PBE0-D3(BJ)//ωB97X-D3(BJ) gives gaseous RuMeCl2⁺ (triplet, cation of: dichloro(methyl)ruthenium) (remark: the singlet is spin-contaminated, so the true gap is probably about twice this; a ground state's spin is unsure) a singlet–triplet splitting ΔEST (singlet minus triplet, no ZPE) of 0.30 eV. ωB97M-V//ωB97X-D3(BJ) gives gaseous MoF2(NH2)⁻ (triplet, anion of: amidodifluoromolybdenum) (remark: the singlet is spin-contaminated, so the true gap is probably about twice this; a ground state's spin is unsure) a singlet–triplet splitting ΔEST (singlet minus triplet, no ZPE) of 0.32 eV. ωB97M-V//ωB97X-D3(BJ) predicts that gaseous Ti(NH2)⁺ (triplet, cation of: amidotitanium) (remark: the singlet is spin-contaminated, so the true gap is probably about twice this) has a singlet–triplet splitting ΔEST (singlet minus triplet, no ZPE) of 0.42 eV. PBE0-D3(BJ)//ωB97X-D3(BJ) predicts that gaseous Rh(MeCp) (name: (methylcyclopentadienyl)rhodium) (remark: the singlet is spin-contaminated, so the true gap is probably about twice this) has a singlet–triplet splitting ΔEST (singlet minus triplet, no ZPE) of 0.26 eV.